We ran r²SCAN+U+rVV10 on NiRh₂F₁₁ [Iba2] and found that its Ni atomic magnetic moment μ(Ni) is 1.76 μB and its Rh atomic magnetic moment μ(Rh) is 0.74 μB.